DFT results

Task: estimate the B3LYP-D4/C-PCM with no outer waters result for aqueous [Cr(C4H3O6)(H2O)3] (octahedral, quartet, ligand bound by 1 alcohol O and 2 carboxyl O, protonated at alcohol O; ligand, in any protonation state: L-tartrate).
Answer: bond length from Cr to the ligand's alcohol O 1.877 Å, bond length from Cr to the ligand's carboxyl O 1.959 Å, shortest bond length from Cr to water 2.060 Å and longest bond length from Cr to water 2.090 Å